Computed values

MACE-MPA-0 (machine-learned potential) gives rhombohedral Sc₂SbTe [R3̄m] a stiffness matrix element C44 of 47.74 GPa, a polycrystalline Poisson's ratio ν (Hill average) of 0.254, a polycrystalline longitudinal sound velocity of 4.438 km/s, a transverse acoustic velocity v_T in polycrystalline form of 2.548 km/s and a Debye temperature from elastic constants of 285.4 K. SevenNet-l3i5 (machine-learned potential) gives trigonal RuCu₂Al₃ [P3̄m1] a stiffness matrix element C44 of 32.33 GPa, a polycrystalline Poisson's ratio ν (Hill average) of 0.385, a polycrystalline longitudinal sound velocity of 5.548 km/s, a transverse acoustic velocity v_T in polycrystalline form of 2.399 km/s and a Debye temperature from elastic constants of 340.6 K.